## Y2TiSnO7 [Imma], holes
HSE06 + SOC results
thermoelectric power at 600 K and a carrier density of 1e+18 cm⁻³: 738 μV/K
thermoelectric power at 600 K and a carrier density of 1e+19 cm⁻³: 541 μV/K
thermoelectric power at 600 K and a carrier density of 1e+20 cm⁻³: 351 μV/K
thermoelectric power at 600 K and a carrier density of 1e+21 cm⁻³: 188 μV/K

## Cs₂LiNbS₄ [P1̄], hole transport
HSE06 + SOC results
max. power factor/τ (T = 300 K): 15 ×10¹⁰ W/(m K² s)
max. power factor/τ (T = 600 K): 25 ×10¹⁰ W/(m K² s)
max. power factor/τ (T = 900 K): 27 ×10¹⁰ W/(m K² s)

## alpha-CaH₂, hole transport
r2SCAN + SOC results
thermoelectric power at 300 K and a carrier density of 1e+18 cm⁻³: 647 μV/K
thermoelectric power at 300 K and a carrier density of 1e+19 cm⁻³: 449 μV/K
thermoelectric power at 300 K and a carrier density of 1e+20 cm⁻³: 258 μV/K
thermoelectric power at 300 K and a carrier density of 1e+21 cm⁻³: 97 μV/K

## RhPd₄Zn₅ [P4/mmm]
r2SCAN meta-GGA results
Drude plasma frequency in the a direction: 6.2 eV
plasma energy along the c axis: 5.0 eV

## Na₄SnO₃ [Cc]
r2SCAN meta-GGA results
RI for light linearly polarised in the direction θ = 60° (from z), φ = 180° (from x): 1.844
refractive index for light polarized along the b axis: 1.865
RI for light linearly polarised in the direction θ = 30° (from z), φ = 0° (from x): 1.890

## YCoTeO₆ [P3̄1c]
r2SCAN+U results
calculated smallest valence-to-conduction band separation at the same k-point: 3.21 eV
bandgap calculated with spin–orbit coupling (SOC): 3.21 eV
calculated Eg^dir (with SOC): 3.21 eV

## MnPt [P4/mmm], at 600 K
r2SCAN meta-GGA results
cubic-to-harmonic force ratio in percent at classical thermal displacements: 22
percentage of the inverse lifetime of heat-carrying phonons due to four-phonon collisions: 16
Wigner coherence term as a percentage of total κL: 1

## ZnBeGe2N4 [I-4]
r2SCAN meta-GGA results
root-mean-square displacement of Zn along one axis at 298 K: 0.064 Å
root-mean-square displacement of Be along one axis at 298 K: 0.071 Å
root-mean-square displacement of Ge along one axis at 298 K: 0.053 Å
root-mean-square displacement of N along one axis at 298 K: 0.061 Å